Compound & Symmetry & System & Functional & Remark & Site energy (0.4 Å from the fault's middle towards the anion face, in hexagonal stacking) [eV] & Site energy (3.1 Å from the fault's middle towards the cation face, in hexagonal stacking) [eV] \\
\hline
indium arsenide (InAs) & No. 216 & Sb_As at the ISF on the (111) plane, charge 0, relative to its site in the bulk & HSE06 on r2SCAN geometries (VASP) & not checked against measurements & -0.005 & -0.003 \\